Fe2BP3O12 in P63/m by r2SCAN+U → avg. Bader vol. (Fe) 7.6 Å^3, avg. Bader vol. (B) 1.6 Å^3, avg. Bader vol. (P) 2.7 Å^3, avg. Bader vol. (O) 15.2 Å^3
Ni4CuZn3 in R-3m by r2SCAN meta-GGA → avg. Bader vol. (Ni) 11.7 Å^3, avg. Bader vol. (Cu) 11.1 Å^3, avg. Bader vol. (Zn) 10.9 Å^3
Ca4Ni3Zn in Pmm2 by r2SCAN meta-GGA → avg. Bader vol. (Ca) 16.1 Å^3, avg. Bader vol. (Ni) 29.4 Å^3, avg. Bader vol. (Zn) 30.3 Å^3
Y3AuZn8 in R3m by r2SCAN meta-GGA → avg. Bader vol. (Y) 16.1 Å^3, avg. Bader vol. (Au) 25.5 Å^3, avg. Bader vol. (Zn) 17.6 Å^3
LuNbO4 in C2/m by r2SCAN meta-GGA → avg. Bader vol. (Lu) 12.6 Å^3, avg. Bader vol. (Nb) 9.5 Å^3, avg. Bader vol. (O) 16.1 Å^3
titanite (CaTiSiO5) in C2/c by r2SCAN meta-GGA → avg. Bader vol. (Ca) 11.9 Å^3, avg. Bader vol. (Ti) 6.7 Å^3, avg. Bader vol. (Si) 2.8 Å^3, avg. Bader vol. (O) 14.1 Å^3
Ca3Pt2Al2 in Pbcm by r2SCAN meta-GGA → avg. Bader vol. (Ca) 14.9 Å^3, avg. Bader vol. (Pt) 38.2 Å^3, avg. Bader vol. (Al) 19.9 Å^3
C4H5N2SCl in Cmcm by r2SCAN+rVV10 → avg. Bader vol. (C) 10.1 Å^3, avg. Bader vol. (H) 4.7 Å^3, avg. Bader vol. (N) 13.0 Å^3, avg. Bader vol. (S) 38.3 Å^3, avg. Bader vol. (Cl) 34.0 Å^3